Simulation summary

[TASK on r2SCAN geometries] 4H-SiC:S (P63mc, 1.56% of Si sites, [S] = 7.6×10²⁰ cm⁻³), periodic array of neutral dopants, hexagonal site beside 4 C, at the undoped r2SCAN lattice, site symmetry m, no SOC (remark: not checked against measurements; another form is close in energy, and other methods may prefer it): shift of the fourth-lowest sublevel of the split conduction band minimum upon doping = 0.099 eV, share of the conduction band edge spectral weight carried by its fourth-lowest sublevel = 17 %
[LAK on r2SCAN geometries] 4H-SiC (P63mc) with Mn on 6.25% of the C sites (3.0×10²¹ cm⁻³), periodic array of neutral dopants, site beside 4 Si (hexagonal), at the undoped r2SCAN lattice, site symmetry m, no spin-orbit coupling (remark: not checked against measurements; another form is close in energy, and other methods may prefer it; the conduction band edge is ill-defined): shift on doping of the fourth-lowest level into which the conduction band edge splits (minority spin) = 0.414 eV, spectral weight of the fourth-lowest level into which the conduction band edge splits (minority spin) = 8 %